DFT results

Q: What does DD-PBE0 on HSE06 geometries give for a complex of hafnium substituting for zirconium and fluorine substituting for oxygen in m-ZrO₂ (charge 0, spin 1/2, on the O site with 3 Zr at a mean 2.09 Å, about C1 symmetry, nucleus: Zr with 7 O at 2.09 to 2.28 Å, 3.37 Å from the atom with the most spin) (remark: not checked against measurements)?
A: The quadrupole coupling eQVzz/h of ⁹¹Zr is -20.2 MHz.

Q: What does HSE06 give for a complex of a hydrogen interstitial and aluminum substituting for hafnium in HfZrO₄ (space group Pc) (polar orthorhombic phase, Hf and Zr in alternate (001) planes, charge -1, spin 1/2, about C1 symmetry, nucleus: Zr with 7 O at 2.04 to 2.31 Å, 3.55 Å from the atom with the most spin) (remark: not checked against measurements; this charge is never the stable one)?
A: The quadrupole coupling eQVzz/h of ⁹¹Zr is 21.7 MHz and the field-gradient asymmetry η is 0.79.